Formula & Space group & Theory & Remark & Excess enthalpy over a mechanical mixture of Pm-3m Ti$_{3}$AlN and Pm-3m Ti$_{3}$AlC [meV/atom] \\
\hline
Ti$_{9}$Al$_{3}$CN$_{2}$ & P-3m1 & DFT-LDA & doubtful: it includes the strain energy of another functional's geometry & -1.152 \\